Simulation summary

r²SCAN gives Mg_Cu at the (112)[11̄0] symmetric tilt grain boundary in θ-CuAl₂ (Cu substitutional site, 1.5 Å off the boundary plane, 1 solute/0.83 nm²) (remark: not checked against measurements) a segregation energy relative to a substitutional site in bulk CuAl₂ (negative = favorable segregation) of -0.30 eV.
RPBE gives θ-CuAl2(001)/WC-type TaN(0001) coincidence interface with Al and Ta terminations respectively, Cl on an Al site (interfacial solute density of one atom per 1.08 nm², 3:15 surface cells in coincidence at 15°, TaN side strained by 0.1% and -3.7%) (remark: not checked against measurements; an idealized interface, with no sites tried inside the TaN; the solute relaxes over 1 Å off that site) a ΔE_seg for the lowest-energy segregation site, bulk CuAl₂ substitutional reference (negative = attractive) of -1.46 eV.